Simulation summary

Compound  Symmetry  System  Theory  Remark  Ideal tensile strength (estimated at r2SCAN's peak strain) [GPa]
cubic silicon  Fd$\bar{3}$m  [100] tensile test at a constant confining pressure of 8 GPa, other stresses relaxed, stress and strain measured from the hydrostatically compressed state  HSE06 on r2SCAN geometries  not checked against measurements; a rough estimate, from a coarse k-mesh; in r2SCAN an instability sets in before the peak  37.8